{"formula": "rhombohedral N₅Ti₂V₂Zr", "sg": "No. 166", "case": "C(N) defect (next to 6 V), substitution level 1/20", "xc": "PBEsol", "electronic DOS in a window of about ±0.4 eV centered on the Fermi energy [states/eV per atom]": 0.535}
{"formula": "orthorhombic Ag₃Pd₅", "sg": "No. 65", "xc": "r2SCAN+rVV10", "electronic DOS in a window of about ±0.4 eV centered on the Fermi energy [states/eV per atom]": 0.777}
{"formula": "triclinic Co₆Ta₃W", "sg": "No. 1", "xc": "PBEsol", "electronic DOS in a window of about ±0.4 eV centered on the Fermi energy [states/eV per atom]": 0.889, "mixing energy relative to Ta₂Co₃ and W₂Co₃ in the Fdd2 structure [meV atom⁻¹]": -2.169}
{"formula": "cubic Ca₈N₄P", "sg": "No. 216", "case": "C(N) defect, doped with 25% carbon", "xc": "v2-sregTM", "remark": "doubtful: the average over energy may be far from the value at the Fermi level itself, and can even change the other way", "electronic DOS in a window of about ±0.4 eV centered on the Fermi energy [states/eV per atom]": 0.598}
{"formula": "hexagonal aluminum diboride", "sg": "No. 191", "xc": "PBEsol", "electronic DOS in a window of about ±0.4 eV centered on the Fermi energy [states/eV per atom]": 0.138}
{"formula": "tetragonal Al₃RhRu₂", "sg": "No. 123", "case": "V(Al)× defect (next to 4 Rh and 4 Ru), 24 atoms/cell", "xc": "r2SCAN+SOC", "electronic DOS in a window of about ±0.4 eV centered on the Fermi energy [states/eV per atom]": 0.702}
{"formula": "alpha-Ta2C", "sg": "P-3m1", "case": "Bi substituting for Ta, 1 in 18", "xc": "r2SCAN", "electronic DOS in a window of about ±0.4 eV centered on the Fermi energy [states/eV per atom]": 0.276}
{"formula": "orthorhombic Pt₅RhY₂", "sg": "No. 55", "case": "V(Pt)× defect (site 2 of 3), 32 atoms/cell", "xc": "MS-PBEl", "electronic DOS in a window of about ±0.4 eV centered on the Fermi energy [states/eV per atom]": 0.737}
{"formula": "rhombohedral Mg₃Rh₄V", "sg": "No. 166", "xc": "OFR2", "electronic DOS in a window of about ±0.4 eV centered on the Fermi energy [states/eV per atom]": 0.459}
{"formula": "orthorhombic AsCoNi", "sg": "No. 62", "xc": "PBEsol", "electronic DOS in a window of about ±0.4 eV centered on the Fermi energy [states/eV per atom]": 0.614, "Hill-averaged shear modulus G_H [GPa]": 59.80, "VRH Young's modulus [GPa]": 163.3, "ν_H": 0.365, "longitudinal acoustic velocity (polycrystalline average) [km/s]": 5.587, "speed of sound (shear waves, polycrystal) [km/s]": 2.573}
{"formula": "L12 Pd₃V", "xc": "optB88-vdW", "electronic DOS in a window of about ±0.4 eV centered on the Fermi energy [states/eV per atom]": 1.069, "DOS spin polarization near E_F [%]": 71.33, "maximum spin magnetic moment on a single atom [μB]": 1.360}
{"formula": "monoclinic C₂N₅Zr₇", "sg": "No. 12", "case": "N(C)× defect, 42 atoms/cell", "xc": "HSE06", "electronic DOS in a window of about ±0.4 eV centered on the Fermi energy [states/eV per atom]": 0.245}
{"formula": "orthorhombic Cu₂GeS₂Te₂Zn", "sg": "No. 42", "xc": "LDA", "electronic DOS in a window of about ±0.4 eV centered on the Fermi energy [states/eV per atom]": 0.169}
{"formula": "TiV4Mo3", "sg": "P4/mmm", "case": "neutral Ti-on-V antisite, 32-atom cell", "xc": "r2SCAN+SOC", "electronic DOS in a window of about ±0.4 eV centered on the Fermi energy [states/eV per atom]": 1.213}
{"formula": "full-Heusler HfNi2Sn", "sg": "Fm-3m", "xc": "HSE06", "electronic DOS in a window of about ±0.4 eV centered on the Fermi energy [states/eV per atom]": 0.317}
{"formula": "orthorhombic B₂CoMn", "sg": "No. 26", "case": "Cr(Mn) defect, doped with 25% chromium", "xc": "r2SCAN", "electronic DOS in a window of about ±0.4 eV centered on the Fermi energy [states/eV per atom]": 0.521, "DOS spin polarization near E_F [%]": -36.39, "total magnetic moment per cell [μB]": 9.199, "maximum spin magnetic moment on a single atom [μB]": 2.269}
{"formula": "tetragonal RhTa₅", "sg": "No. 123", "xc": "PBEsol", "electronic DOS in a window of about ±0.4 eV centered on the Fermi energy [states/eV per atom]": 0.810}
{"formula": "orthorhombic Au₄Cu₃Ni", "sg": "No. 47", "case": "V(Ni)× defect, 32 atoms/cell", "xc": "r2SCAN", "electronic DOS in a window of about ±0.4 eV centered on the Fermi energy [states/eV per atom]": 0.400}
{"formula": "NiAs-type AlP", "sg": "P63/mmc", "case": "(11-20) surface, 7.2 Å film", "xc": "PBEsol", "electronic DOS in a window of about ±0.4 eV centered on the Fermi energy [states/eV per atom]": 0.241}
{"formula": "orthorhombic HgIn₄Se₃", "sg": "No. 31", "case": "V(In)× defect (site 1 of 3), 32 atoms/cell", "xc": "r2SCAN", "electronic DOS in a window of about ±0.4 eV centered on the Fermi energy [states/eV per atom]": 0.224}
{"formula": "orthorhombic Rh₈Sb₂Zr", "sg": "No. 71", "xc": "OFR2", "electronic DOS in a window of about ±0.4 eV centered on the Fermi energy [states/eV per atom]": 0.802}
{"formula": "rhombohedral Al₄CoRhRu₂", "sg": "No. 166", "case": "V(Co)× defect, 32 atoms/cell", "xc": "LDA", "electronic DOS in a window of about ±0.4 eV centered on the Fermi energy [states/eV per atom]": 0.501}
{"formula": "CsCl-type CoGa", "case": "Re(Co) defect, substitution level 1/16", "xc": "MS2", "electronic DOS in a window of about ±0.4 eV centered on the Fermi energy [states/eV per atom]": 0.418}
{"formula": "hexagonal Pt₂Si₃", "sg": "No. 194", "case": "Ti(Si) defect (4-fold site), substitution level 1/18", "xc": "rMS-RPBEl", "electronic DOS in a window of about ±0.4 eV centered on the Fermi energy [states/eV per atom]": 0.287}
{"formula": "orthorhombic CoNiSi", "sg": "No. 62", "xc": "HSE06", "electronic DOS in a window of about ±0.4 eV centered on the Fermi energy [states/eV per atom]": 0.532}
{"formula": "orthorhombic technetium tribromide", "sg": "No. 59", "case": "V(Tc)× defect, 32 atoms/cell", "xc": "optB88-vdW", "electronic DOS in a window of about ±0.4 eV centered on the Fermi energy [states/eV per atom]": 1.027}
{"formula": "rhombohedral AuBaMg₂", "sg": "No. 160", "xc": "HSE06", "electronic DOS in a window of about ±0.4 eV centered on the Fermi energy [states/eV per atom]": 0.605}
{"formula": "tetragonal Ir₃MoZr₄", "sg": "No. 139", "xc": "HSE06", "electronic DOS in a window of about ±0.4 eV centered on the Fermi energy [states/eV per atom]": 0.323}
{"formula": "trigonal C₂Hf₃Te₂Zr", "sg": "No. 156", "case": "Nᵢ× defect, 32 atoms/cell", "xc": "r2SCAN", "electronic DOS in a window of about ±0.4 eV centered on the Fermi energy [states/eV per atom]": 0.246}
{"formula": "β-NbPt₃", "case": "Mn(Pt) defect (site 1 of 4), doped with 8.33% manganese", "xc": "v2-sregTM", "electronic DOS in a window of about ±0.4 eV centered on the Fermi energy [states/eV per atom]": 0.539, "DOS spin polarization near E_F [%]": -14.74, "total magnetic moment per cell [μB]": 3.279, "maximum spin magnetic moment on a single atom [μB]": 3.459}
{"formula": "tetragonal cupric oxide", "sg": "No. 131", "case": "Mo(Cu) defect, substitution level 1/16", "xc": "r2SCAN+rVV10", "electronic DOS in a window of about ±0.4 eV centered on the Fermi energy [states/eV per atom]": 0.207, "DOS spin polarization near E_F [%]": 8.51, "maximum spin magnetic moment on a single atom [μB]": 1.362}
{"formula": "tetragonal Ga₅HfIr", "sg": "No. 123", "case": "Hfᵢ× defect, 28 atoms/cell", "xc": "PBEsol", "electronic DOS in a window of about ±0.4 eV centered on the Fermi energy [states/eV per atom]": 0.360}